Computed values

SiO2(101) surface (α-cristobalite) bearing 4.9 OH/nm² as single silanols, reaction O-MoCl2(OH)2* + H2O → O-MoCl(OH)3* + HCl (co-reactant's ligand exchange; following O-H* + MoCl5 → O-MoCl4* + HCl and then O-MoCl4* + H2O → O-MoCl3(OH)* + HCl and then O-MoCl3(OH)* + H2O → O-MoCl2(OH)2* + HCl; the grafted Mo is bonded to one O of the surface), 1.63 nm² cell; rev-vdW-DF2//r²SCAN+rVV10 (remark: not checked against measurements); binding energy before reaction (negative if bound) -0.73 eV; reaction energy at the most stable site found, from separated reactants to separated products 0.07 eV
am-InGaZnO4, O atom (bonded to 2 In and 2 Zn; 3.75 Å from the defect) at interstitial H (charge -1; as H on metal; nearest metals Ga at 1.6 Å, Zn at 1.8 Å, Zn at 2.9 Å, Ga at 3.1 Å and Zn at 3.5 Å); LAK on r²SCAN geometries (remark: such values missed their lab check; a learned potential made the glass; usually not the lowest form at this charge; includes a lasting rearrangement of the glass); C_Q (e²qQ/h) of ¹⁷O -3.07 MHz